DFT results

Within PET-OMat-S (machine-learned potential), O6 Pb2 Ta1 Ti1 (P4/mmm) is found to have a modulus of rigidity (Hill average) of 75.95 GPa, a Young's modulus (Voigt–Reuss–Hill average) of 198.6 GPa, a Poisson's ratio νH in the Hill approximation of 0.307, a longitudinal sound velocity vl (polycrystalline) of 5.419 km/s, a shear sound speed (polycrystalline) of 2.858 km/s and a Debye temperature from elastic wave velocities of 402.5 K. Ag2 Ra1 S4 Si1 (I222) (applied [010]–[001] shear of +1.2%) was studied in r2SCAN meta-GGA, where its conduction-band effective mass equals 0.28 m0.